* HfTiC (R3m), (11-20) surface plane, slab thickness = 6.3 Å: DFT (LDA) work function 2.96 eV
* NiSi (Pmmn), (001) surface, 18.7 Å film: DFT-PBEsol work function 4.59 eV; vs observed: NiSi (Pnma): work function = 4.7 eV
* IrNi2Cu (Pmmm), (110) surface plane, slab thickness = 4.2 Å: DFT-PBE work function 5.11 eV
* Pt2Mo-type VNi2, (001) surface plane, slab thickness = 7.5 Å: DFT-r2SCAN work function 4.94 eV
* NiH, (001) film, about 7 Å thick, with Li for the outermost Ni: DFT-PBE work function 2.82 eV
* NiAgCu4 (Cm), (010) surface plane, slab thickness = 5.5 Å: RPBE work function 4.21 eV
* AuAg3, (111) film, about 10 Å thick, with In for the outermost Ag: DFT-PBE work function 3.92 eV
* Si2CGe (Pmn2_1), (110) surface plane, slab thickness = 9.2 Å: DFT-PBEsol work function 4.35 eV